DFT results

optB86b-vdW on r²SCAN geometries predicts that vacancy-assisted Al migration in cubic NbC [No. 225] (on C's site, paired with a vacancy of C) (remark: the same calculation in r2SCAN missed its lab check) has an activation energy of diffusion at a fixed vacancy concentration of 2.17 eV.

optB86b-vdW on r²SCAN geometries predicts that Al migration by the vacancy mechanism in NbN [P-6m2] (on N's site, paired with a vacancy of N) (remark: the same calculation in r2SCAN missed its lab check; an upper bound) has an activation energy of diffusion at a fixed vacancy concentration of 2.66 eV.

PBEsol on r²SCAN geometries gives Zn migration by the vacancy mechanism in RuAl [Pm-3m] (on Ru's site, paired with a vacancy of Ru) (remark: the same calculation in r2SCAN missed its lab check; an upper bound) an activation energy of diffusion at a fixed vacancy concentration of 2.27 eV.

PBEsol on r²SCAN geometries gives vacancy-assisted Sn migration in hexagonal Ti5Si3 [No. 193] (on Ti's site, paired with a vacancy of Ti) (remark: the same calculation in r2SCAN missed its lab check; an upper bound) an activation energy of diffusion at a fixed vacancy concentration of 2.25 eV.

optB86b-vdW on r²SCAN geometries gives vacancy-assisted Fe migration in cubic Al3Sc [No. 221] (on Al's site, paired with a vacancy of Al) (remark: the same calculation in r2SCAN missed its lab check) an activation energy of diffusion at a fixed vacancy concentration of 1.58 eV.

RPBE on r²SCAN geometries gives vacancy-assisted Ag migration in hexagonal TaSi2 [No. 180] (on Si's site, paired with a vacancy of Si) (remark: the same calculation in r2SCAN missed its lab check) an activation energy of diffusion at a fixed vacancy concentration of 0.81 eV.

r2SCAN predicts that vacancy-assisted Al migration in hexagonal TaN [No. 187] (on N's site, paired with a vacancy of N) (remark: this method missed its lab check; may not be converged with the cell's size; an upper bound) has an activation energy of diffusion at a fixed vacancy concentration of 3.32 eV.

PBEsol on r²SCAN geometries gives vacancy-assisted Li migration in hexagonal WC [No. 187] (on W's site, paired with a vacancy of W) (remark: the same calculation in r2SCAN missed its lab check) an activation energy of diffusion at a fixed vacancy concentration of 2.55 eV.